When La₂O₅Si (C2/c, no. 15) (-3% biaxial strain parallel to (001)) is calculated with PBEsol, the volume per atom is 15.4 Å³ per atom.

We ran PET-OMAD-S (machine-learned potential) on Al₂Co₂CuHfIr₂ (P4̄m2, no. 115) and found that its volume per atom is 13.2 Å³ per atom.

We ran PBEsol on Cr₂S₄Zr (C2/m, no. 12) (moments aligned ferromagnetically) and found that its volume per atom is 17.3 Å³ per atom.

We ran rigid-ion Morse (force field) on O₈Si₂SnZr (I4̄, no. 82) (-1.5% biaxial strain parallel to (001)) and found that its volume per atom is 9.8 Å³ per atom.